r2SCAN+rVV10 run on MFM capacitor at 0 V (ferroelectric: tetragonal P4mm PbTiO3 (001), both electrodes: Pt (001)), 9 cation planes thick, ending in PbO, fcc Pt strained to fit the film, abrupt single-domain model, planes counted from the interface that the polarization points away from (remark: not checked against measurements) finished: out-of-plane polar shift between the cation and anion sublattices at cation layer 7 = 0.43 Å, out-of-plane polar shift between the cation and anion sublattices at cation layer 8 = 0.32 Å, out-of-plane polar shift between the cation and anion sublattices at cation layer 9 = 0.45 Å
r2SCAN+rVV10 run on a shorted capacitor of wurtzite AlN (0001) between Pt(111) electrodes, 10 cation planes thick, fcc Pt strained to fit the film, abrupt single-domain model, planes counted from the interface that the polarization points away from (remark: not checked against measurements; an electrode reconstructed) finished: out-of-plane polar shift between the cation and anion sublattices at cation layer 7 = 0.59 Å, out-of-plane polar shift between the cation and anion sublattices at cation layer 8 = 0.59 Å, out-of-plane polar shift between the cation and anion sublattices at cation layer 9 = 0.59 Å, out-of-plane polar shift between the cation and anion sublattices at cation layer 10 = 0.63 Å